Simulation summary

Calculations on Gd at the Ti position in anatase TiO2 [I4_1/amd, #141] with DFT (r2SCAN) (remark: the spin is unsure) yield a number of unpaired non-4f electrons (q = +2) of 1, a number of unpaired non-4f electrons (q = +1) of 0.0 and a number of unpaired non-4f electrons (q = -1) of 0.0.